Calculated properties

orthorhombic In₄PAs₃ (Amm2, No. 38) by LDA+SOC → calculated band gap 0.00 eV
monoclinic ZrTi₅N₄O₆ (Cm, No. 8), -0.5% biaxial strain in the (001) plane by PBE → calculated band gap 1.67 eV
monoclinic ZrNb₅ (P2/m, No. 10), -0.75% uniaxial strain along [010] by PBE → calculated band gap 0.00 eV
trigonal In₂Ga₃AlN₆ (P3m1, No. 156) by PBE+D3(BJ) → calculated band gap 0.46 eV
Zn₂NF, two-dimensional (2D) nanosheet by PBE → calculated band gap 0.00 eV
wurtzite ZnO (P6₃mc, No. 186), +2% uniaxial strain along [1-100], other dimensions held by PBE+U → calculated band gap 1.46 eV; vs experiment: unstrained ZnO (wurtzite, P63mc): band gap = 3.37 eV (bulk)
orthorhombic ZrTaSi₄ (Pmma, No. 51) by LDA → calculated band gap 0.00 eV
hexagonal LiHg₃ (P6₃/mmc, No. 194), +3.6% biaxial strain in the (0001) plane by PBEsol → calculated band gap 0.00 eV; vs experiment: unstrained LiHg3 (DO_19, P63/mmc): band gap = 0 eV (a metal, no gap)
trigonal Al₂AsSb (P3m1, No. 156), -3% biaxial strain in the (0001) plane by B3PW91 → calculated band gap 1.52 eV
tetragonal PbSrHf₂O₆ (P4/mmm, No. 123) by PBE0@PBE → calculated band gap 5.33 eV
orthorhombic Li₂CoCl₄ (Cmmm, No. 65) by LDA → calculated band gap 0.00 eV
ScInN2 (P4/mmm), -1.5% uniaxial strain along [001] by WC → calculated band gap 0.61 eV